First-principles data

Compound; Space group; Case; Method; Remark; Result; experiment
C2 N1 Zr3; -; (10-10) surface slab, slab thickness ca. 8 Å, Miller indices {211} in the underlying cubic lattice, O substitution at the outermost C positions; TM; -; calculated band gap 0.00 eV; -
tetragonal In3 Sc2 (100); P4/m; 17.7 Å thick layer; HISS; doubtful: it includes the strain energy of another functional's geometry; surface energy 1.07 J/m2; -
TiMo2NbSe8; Pmm2; Te substituting for Se (next to 1 Mo and 2 Ti), 1 in 16; SOGGA11; -; density of states within about 0.4 eV of the Fermi level 0.612 states/eV per atom; -
monoclinic Ba1 Sr2 Zn1; C2/m; Zn-site Cd, 1 out of 8; DFT (PBEsol); -; substitution energy -0.31 eV; -
hexagonal Mg5 Ni1; P-62m; Ni-site Pt, 1 out of 6; DFT-LDA; -; density of states within about 0.4 eV of the Fermi level 0.421 states/eV per atom; -
trigonal As4 Ga1 In3 (11-20); P3m1; 10.5 Å thick layer; hybrid DFT (HSE06); doubtful: the run may have ended in a false, metastable or unconverged electronic or spin state; ionization energy 5.35 eV; -
Zr3AlC2 MAX phase; -; Zr-site Bi (6-fold site), 1 out of 18; DFT (PBEsol); -; density of states within about 0.4 eV of the Fermi level 0.354 states/eV per atom; -
HfZr2Co3; P-3m1; (10-10) surface, 7.7 Å film; PBEsol+DMFT; -; "largest lasting moment of a d shell in the paramagnet 0.406 μB; largest instantaneous moment of a d shell 1.483 μB; mass enhancement of the quasiparticles 1.324"; -
orthorhombic Au3 La3 Mg2 Sn1; Amm2; -; r2SCAN+SOC; -; density of states within about 0.2 eV of the Fermi level 0.560 states/eV per atom; -
tetragonal Ni4 Pd1 Sc5 (110); P4/mmm; 4.5 Å thick layer; DFT (PBEsol); -; surface energy 1.34 J/m2; -
monoclinic Ag4 Au3 Sn2; C2/m; -; PET-OMAD-S (machine-learned potential); without LO-TO splitting; highest zone-center phonon frequency 137 cm-1; -
trigonal Bi1 Sb5 Se3 Te6; P3m1; neutral Se antisite on the Te site (site 5 of 6), 45-atom supercell, elemental reference states; MACE-MPA-0+D3(BJ) (machine-learned potential); -; formation energy -0.14 eV; -
MgSnFeF6; C2; (100) surface, 7.9 Å film; DFT (PBEsol); -; surface energy 0.38 J/m2; -
kesterite Cu2ZnSnSe4; I-4; -; DFT (PBEsol); -; "calculated widest gap near the Fermi level 0.221 eV; calculated gap between filled and empty levels 0.027 eV"; band gap 1.0 eV (kesterite, approximate value)
δ-Al3Ni2; -; Al-site Pb (11-fold site), 1 out of 18; DFT (r2SCAN); -; "lattice constant a 4.026 Å; lattice constant c 4.928 Å; mean distance from the doped site to its 11 nearest neighbours 2.785 Å; change in volume per atom 2.386 %"; -
orthorhombic F7 Rb1 Tl2; Cmmm; -; N12; doubtful; hole mass (harmonic mean over directions) 3.976 m_e; -
KLi2LuSb2; P-3m1; -; DFT (r2SCAN); -; "lattice constant a 4.633 Å; lattice constant c 8.629 Å"; -
Pt1 Se4 V1; -; vanadium-site Nb in a sheet, 1 out of 6; DFT (r2SCAN); -; calculated gap between filled and empty levels 0.141 eV; -
monoclinic S4 Tl4 Zr1; C2/m; S-site P (2-fold site), 1 out of 12; DFT-LDA; doubtful: it includes the strain energy of another functional's geometry; substitution energy 2.23 eV; -
rhombohedral Ag1 Ba1 F6; R-3m; -; BLYP; -; volume 16.1 Å³/atom; -
tetragonal Br2 Li4 O1 (100); I4/mmm; 9.7 Å thick layer; hybrid DFT (HSE06); -; surface energy 0.37 J/m2; -
triclinic Cs2 Ge2 Hg3 S8 (001); P-1; 8.5 Å thick layer; TM; -; electron affinity 3.56 eV; -
orthorhombic Mo5 Ni4 Ru6 Ta1; Fmm2; -; DFT (r2SCAN); -; "density 11.36 g/cm³; mean distance to the nearest neighbour 2.596 Å; lattice constant a 7.548 Å; lattice constant b 7.603 Å; lattice constant c 15.30 Å; mean distance from Mo to its 12 nearest neighbours 2.720 Å"; -
tetragonal Hg4 Mg1 S1 Te4 (100); I-4m2; 4.5 Å thick layer; hybrid DFT (HSE06); -; calculated band gap 1.56 eV; -